Q: What does r2SCAN+rVV10 give for Sr11P10 [I4/mmm]?
A: The average volume per atom is 26.4 Å3/atom.